{"formula": "brownmillerite Fe2Sr2O5", "sg": "Ima2", "xc": "r2SCAN+U fit to orders", "width of the magnon spectrum from mapping the energies of magnetic orders onto a spin model [meV]": 106, "Curie-Weiss temperature from energy mapping [K]": -1003, "magnon speed from a fit to the energies of magnetic configurations [km/s]": 31.4, "mean-field Néel temperature T_N from energy mapping [K]": 917}
{"formula": "Li5Ni2O2F5", "sg": "I4/mmm", "xc": "r2SCAN+U fit to orders", "width of the magnon spectrum from mapping the energies of magnetic orders onto a spin model [meV]": 93, "Curie-Weiss temperature from energy mapping [K]": -281, "magnon speed from a fit to the energies of magnetic configurations [km/s]": 38.1, "mean-field Néel temperature T_N from energy mapping [K]": 343}